DFT results

Q: What does DD-RSH-CAM give for Sn_S in 3R-molybdenum disulphide (space group R3m, no. 160) (on the 3a site with 3 Mo neighbours at a mean 2.40 Å)?
A: The distance from the Sn atom to its nearest neighbour, S (charge +1) is 2.98 Å, the displacement of the Sn atom from the lattice site (charge +1) is 0.78 Å, the distance from the Sn atom to its nearest neighbour, Mo (charge 0) is 2.95 Å, the displacement of the Sn atom from the lattice site (charge 0) is 0.70 Å, the distance from the Sn atom to its nearest neighbour, Mo (charge -2) is 2.82 Å and the displacement of the Sn atom from the lattice site (charge -2) is 0.54 Å.

Q: What does r2SCAN+rVV10 give for Sn_Cd in hexagonal cadmium sulphide?
A: The distance from the Sn atom to its nearest neighbour, S (charge +2) is 2.41 Å and the displacement of the Sn atom from the lattice site (charge +2) is 0.01 Å.

Task: estimate the r2SCAN+rVV10 result for Sn_W in tungstenite (tungsten disulphide) (space group P6₃/mmc, no. 194) (remark: this charge state isn't settled).
Answer: distance from the Sn atom to its nearest neighbour, S (charge 0) 2.50 Å and displacement of the Sn atom from the lattice site (charge 0) 0.07 Å